When a freestanding 0.96-nm-diameter nanowire oriented along the [100] direction of Ir-Al compound IrAl (#221) (16 atoms per repeat, as Al8Ir8) is calculated with r2SCAN meta-GGA, the density of states at the Fermi level is 0.376 states/(eV atom).